DFT results

Q: What does ωB97X-D3(BJ) give for the gas-phase oxidative addition Rh(EtCp) + HI → RhH(EtCp)I?
A: The Hirshfeld charge on the Rh in the first reactant is 0.23 e, the I-H distance (reacting bond in the second reactant) is 1.61 Å, the I-H Mayer bond order (reacting bond in the second reactant) is 0.99 and the Hirshfeld charge on the I in the second reactant is -0.06 e.